Simulation summary

Q: What does r2SCAN + Landauer transport give for the B-doped Σ7 (0001) twist grain boundary of hcp Ru (interstitial, 0.75 solute atoms per nm²) (remark: this method missed its lab check on pure metals' clean boundaries; the solute changed the boundary's structure; may not be converged)?
A: The ΔRA relative to the clean boundary is -0.019 fΩ m², the RA product is 0.608 fΩ m², the average reflection probability R is 50.6 % and the Landauer conductance per unit area is 0.8320 ×10¹⁵ S/m².

Q: What does PBEsol + Landauer transport give for the Cl-decorated Σ19 (116)/[11̄0] STGB in BCC Mo (interstitial, 1.63 solute atoms per nm²) (remark: the same calculation in r2SCAN missed its lab check on pure metals' clean boundaries; may not be converged)?
A: The ΔRA relative to the clean boundary is 0.067 fΩ m², the RA product is 0.887 fΩ m², the average reflection probability R is 53.0 % and the Landauer conductance per unit area is 0.5974 ×10¹⁵ S/m².